{"formula": "4H-carborundum", "case": "substitutional vanadium impurity at the Si site adjacent to a substitutional S impurity at the C site, 4H polytype, charge +1, spin 1, on the quasi-cubic site of C and the quasi-cubic site of Si, about C3v symmetry, nucleus: C with 4 Si at 1.93 to 1.95 Å and 1 V at 2.48 Å, 2.48 Å from the atom with the most spin", "xc": "PBEsol on HSE06 geometries", "isotropic ¹³C hyperfine coupling a [MHz]": -3.05, "axial ¹³C hyperfine coupling b (A∥ = a + 2b) [MHz]": 0.08, "net spin on the atom (in its Voronoi cell) [electrons]": 0.022}
{"formula": "cubic diamond (carbon)", "case": "V_C–Mg_C, charge -3, spin 1/2, about Ci symmetry, nucleus: C with 4 C at 1.53 to 1.55 Å, 3.86 Å from the atom with the most spin, mean of 2 alike", "xc": "HSE06", "isotropic ¹³C hyperfine coupling a [MHz]": 6.91, "axial ¹³C hyperfine coupling b (A∥ = a + 2b) [MHz]": 1.46, "net spin on the atom (in its Voronoi cell) [electrons]": 0.009, "net s spin on the atom (in its PAW sphere) [electrons]": 0.001, "net p spin on the atom (in its PAW sphere) [electrons]": 0.006}